First-principles data

- bare β-Si3N4(0001), surface Si atom (bonded to 3 N, and to N of the adsorbate; 0.2 Å below the adsorbate-free surface's top heavy atom; one of 2 alike) beside reacted HfCp(NMe2)3 (split into C11H22HfN3 (on N and Si) and H (on N)), coverage 0.67 per nm²: r2SCAN+rVV10 (remark: the surface is metastable, as it has a lower form; other products may be lower) smallest bonded Si–N distance 1.64 Å, d_max(Si–N) 1.79 Å, silicon–nitrogen bond distance to the adsorbate 1.86 Å